First-principles data

GGA-PBEsol run on Co3PdNi6 (P21/m) finished: net magnetic moment = 0.9 μB per atom
DFT-LDA run on In7As5Sb2 (Immm) finished: density of states within about 0.4 eV of the Fermi level = 0.535 states/eV per atom
BEEF-vdW run on Ca2Pt6Si3 (P31m), Sn at the Si position, 1 out of 9 finished: density of states within about 0.4 eV of the Fermi level = 0.410 states/eV per atom
MS0 run on FeAuSb4 (P21/c) (remark: doubtful: it includes the strain energy of another functional's geometry) finished: formation energy = -0.1 eV per atom
GGA-PBEsol run on CaMnCl6, neutral vacant Cl site in a sheet, 32-site supercell finished: height between the outermost atoms = 3.773 Å, mean outward shift of the defect site's first shell of neighbours = 0.548 Å, largest shift of a host atom = 1.029 Å
EAM (force field) run on L10 FeNi(110) surface (P4/mmm), 7.0 Å thin film finished: surface energy = 1.7 J/m²
r2SCAN meta-GGA run on Sc4Au3Sn (R-3m), Ge at the Sn position, 1 out of 4 finished: substitution energy = -0.4 eV
MS-PBEl run on MAX-phase Zr2InN, Sc at the Zr position, 1 out of 16 finished: density of states within about 0.4 eV of the Fermi level = 0.383 states/eV per atom
optB86b-vdW run on NiCu2Zn3 (P-3m1) finished: density of states within about 0.4 eV of the Fermi level = 0.345 states/eV per atom
r2SCAN meta-GGA run on Ga3Al2N3SbAs (Cm) finished: mean distance from As to its 4 nearest neighbours = 2.379 Å, mean distance from Sb to its 4 nearest neighbours = 2.572 Å
HSE06 hybrid DFT run on Zr3AlS (Cmcm), Hf at the Zr position (15-fold site), 1 out of 18 finished: density of states within about 0.4 eV of the Fermi level = 0.486 states/eV per atom
HSE06 hybrid DFT run on In7P6As (Cm), Sb substituting for P (site 6 of 6), 8.33% Sb finished: computed widest gap near the Fermi level = 1.030 eV, computed gap between filled and empty levels = 1.030 eV
DFT-LDA run on zinc-blende AlP (F-43m) finished: volume = 20 Å³ per atom
HSE06 hybrid DFT run on Mg3La3Pd2In (P-62m) finished: computed band gap = 0.0 eV
rVV10 run on Ca2CdI6 (P-31m), isolated sheet, 4 monolayers finished: computed band gap = 2.2 eV
GGA-PBEsol run on K2Ag2GeS4 (Fddd), (001) surface, 15.5 Å film finished: surface energy = 0.2 J/m²